r2SCAN ΔSCF gives Ir on In's site in zinc-blende InP in F-43m (charge +2, atom: P with 1 Ir at 2.27 Å and 3 In at 2.66 Å, 2.3 Å from the defect) (remark: such values missed their lab check, which had only other elements; one k-point can split like atoms by about 0.3 eV) a change in phosphorus 2p binding energy from its perfect-crystal value of 1.04 eV, a P 2p initial-state CLS vs. defect-free bulk of 1.24 eV and a ΔEB(P 2p) due to final-state effects (vs. the pristine host) of -0.20 eV. HSE06 ΔSCF on r2SCAN geometries gives C on the Si site complexed with a P atom occupying a Si lattice site (C_Si–P_Si) in 4H-silicon carbide (4H polytype, charge -1, on the Si site with 4 C at 1.88 to 1.89 Å, atom: P with 4 C at 1.70 to 1.84 Å, part of the defect) (remark: such values missed their lab check, which had only other elements) a P 2p core-level shift with respect to P_Si in the +1 charge state of -1.30 eV.